First-principles data

* triclinic Ni7Ta3 (P-1), (1-32) facet, no spin: r2SCAN meta-GGA vacuum work function 4.79 eV
* monoclinic InBiS2 (P21/m), (101) facet: r2SCAN+rVV10 vacuum work function 4.85 eV
* trigonal MgSr2BaSi2O8 (P-3m1): HSE06 hybrid DFT HSE06 minimum same-k energy spacing from the lowest conduction band to the next near the conduction band minimum (up to 5 eV) 0.61 eV
* tetragonal Ni5Si2 (P4/mmm): r2SCAN meta-GGA formation energy per atom -0.43 eV per atom [measured: Ni5Si2 (P321): formation enthalpy -302 kJ/mol (298 K)]
* tetragonal SrBaO2 (I41/amd): r2SCAN meta-GGA bulk modulus 83 GPa
* orthorhombic Zn3Cu2Ca3 (Cmcm): r2SCAN meta-GGA mean E_vac for a set of vacancies 0.87 eV
* orthorhombic Ag2BaSiS4 (I222): r2SCAN meta-GGA average volume per atom 23.2 Å^3/atom
* MgRhSi (Pnma): r2SCAN meta-GGA average volume per atom 15.3 Å^3/atom